DFT results

Task: estimate the DFT-PBE result for cubic CaS in Fm-3m (cell parameters taken from CaSe).
Answer: CBM effective mass 0.48 mₑ